Formula  Space group  Functional  Result
SnSc4Te7  P-3m1  rVV10  volume 31.2 Å³/atom
BaSr2CdTe4  P2/m  PBEsol  S-wave velocity of the polycrystalline material 1.700 km s⁻¹; Θ_D (elastic) 172.1 K